First-principles data

Within DFT-HSE06, Au$_{2}$EuGe$_{2}$(100) (No. 139) (slab thickness = 8.8 Å) is found to have a work function of 4.25 eV.